First-principles data

Compound  Space group  Case  Functional  Remark  Result
orthorhombic HfAl  #63  Al excess of 0.2 at.%  PBEsol + transition-state theory with r²SCAN vibrations  the same calculation in r2SCAN missed its lab check on diffusion in compounds; a lower path may exist  activation energy for net-transport (non-tracer) diffusion of Al along the c axis at 300 °C 3.69 eV; lg D of Al parallel to c at 100 °C, mass-transport diffusivity rather than tracer diffusivity, D in cm² s⁻¹ -49.3; lg D of Al parallel to c at 300 °C, mass-transport diffusivity rather than tracer diffusivity, D in cm² s⁻¹ -31.9; lg D of Al parallel to c at 400 °C, mass-transport diffusivity rather than tracer diffusivity, D in cm² s⁻¹ -27.1
ZrAl  Cmcm  stoichiometric crystal  PBEsol + transition-state theory with r²SCAN vibrations  the same calculation in r2SCAN missed its lab check on diffusion in compounds; a lower path may exist  activation energy for net-transport (non-tracer) diffusion of Al along the c axis at 300 °C 3.13 eV; lg D of Al parallel to c at 100 °C, mass-transport diffusivity rather than tracer diffusivity, D in cm² s⁻¹ -43.3; lg D of Al parallel to c at 300 °C, mass-transport diffusivity rather than tracer diffusivity, D in cm² s⁻¹ -28.6; lg D of Al parallel to c at 400 °C, mass-transport diffusivity rather than tracer diffusivity, D in cm² s⁻¹ -24.5
Al3Ta  I4/mmm  0.2 at.% excess Al, D022 structure  r²SCAN + transition-state theory with r²SCAN vibrations  this method missed its lab check on diffusion in compounds; a lower path may exist  activation energy for net-transport (non-tracer) diffusion of Al along the c axis at 300 °C 3.52 eV; lg D of Al parallel to c at 100 °C, mass-transport diffusivity rather than tracer diffusivity, D in cm² s⁻¹ -47.7; lg D of Al parallel to c at 300 °C, mass-transport diffusivity rather than tracer diffusivity, D in cm² s⁻¹ -31.0; lg D of Al parallel to c at 400 °C, mass-transport diffusivity rather than tracer diffusivity, D in cm² s⁻¹ -26.4; frequency factor D0 for net transport of aluminum along c, as distinct from tracer diffusion 0.9 cm²/s; c-axis diffusion activation volume of Al for net transport, not tracer diffusion 1.31 atomic volumes